First-principles data

rev-vdW-DF2 gives Nb₄TeS [Imma, no. 74] (remark: doubtful: it includes the strain energy of another functional's geometry) a ΔE_mix vs. P4/nmm Nb₂Te and P4/nmm Nb₂S of -12.41 meV per atom.